Simulation summary

## monoclinic Zr2SnS4Te2 (Cm, #8)
HSE06 hybrid DFT results
remark: doubtful: it includes the strain energy of another functional's geometry
formation energy from the elements: -1.0 eV/atom

## monoclinic ordered Hg0.5Cd0.5S0.5Se0.5 (Cm, #8)
SevenNet-l3i5 (machine-learned potential) results
bulk modulus B0: 48 GPa

## tetragonal SrMg4Ge3 (P4/mmm, #123)
SevenNet-0 (machine-learned potential) results
formation energy from the elements: -0.4 eV/atom

## monoclinic Fe4Zr5Si3 (C2, #5)
MACE-MPA-0 (machine-learned potential) results
formation energy from the elements: -0.1 eV/atom

## C4H6I2N2Zn (Cmcm), at 8 GPa
rVV10 results
remark: doubtful: two programs disagree under rVV10
electron effective mass m*: 1.03 m_e

## monoclinic CsCN (Cc, #9), under 0.5 GPa
DFT (PBEsol) results
bulk modulus B0: 15 GPa

## Fe6GaGe (P-6m2), -1% biaxial strain in the (0001) plane
PET-OMat-S (machine-learned potential) results
average volume per atom: 12 Å3/atom

## trigonal CoAu5Al2Bi2 (P3m1, #156)
DFT (PBEsol) results
average volume per atom: 20 Å3/atom

## tetragonal Mg2Sc2Li (I4/mmm, #139), +3% (100) biaxial strain
SevenNet-0 (machine-learned potential) results
average volume per atom: 23 Å3/atom

## rhombohedral Zr2Mo2CrC5 (R3m, #160), -1% strain applied along the [0001] axis
DFT (PBEsol) results
average volume per atom: 11 Å3/atom

## trigonal GaAl5P6 (P31m, #157)
GW (G0W0@PBE) results
calculated band gap Eg: 2.5 eV

## cubic Hf4Ta4MnRu7 (P-43m, #215)
r2SCAN meta-GGA results
average volume per atom: 16 Å3/atom

## rhombohedral Sc4PtCu2Ga (R-3m, #166)
r2SCAN meta-GGA results
lattice parameter a: 4.630 Å
c-axis lattice parameter: 22.73 Å
crystallographic density Dx: 6.752 g cm⁻³
mean nearest-neighbour distance: 2.803 Å

## cubic Cs2KYBr6 (Fm-3m, #225), +1.2% (001) biaxial strain
DFT (PBEsol) results
remark: doubtful
directionally averaged hole effective mass (harmonic mean): 1.724 m_e

## tetragonal TiW2CrN2 (P4mm, #99)
r2SCAN meta-GGA results
formation energy from the elements: -0.7 eV/atom

## monoclinic Rb3TaCO8 (Cm, #8)
PET-MAD-S 1.6 (machine-learned potential) results
remark: without LO-TO splitting
highest phonon wavenumber at q = 0 (without LO–TO splitting): 1583 cm⁻¹